DFT results

Experiment gives CuAlO2 (R-3m) a density of 5.104 g/cm³ (rhombohedral, X-ray).
Task: estimate the r2SCAN result for 3R-copper aluminum oxide.
Answer: ρ 5.14 g/cc, energy relative to competing phases -30 meV/atom and cohesive energy 5.58 eV per atom